First-principles data

Compound & Case & Method & Calculated E$_{gap}$ [eV] \\
\hline
Au$_4$Y$_2$Mg$_3$ & thin (10$\bar{1}$0)-oriented layer, about 8 Å thick (on the ordered crystal's own axes), with Pd for the outermost Au & HSE06 hybrid DFT & 0.00 \\
antiperovskite SnSr$_3$O & - & LDA (VWN) & 0.00 \\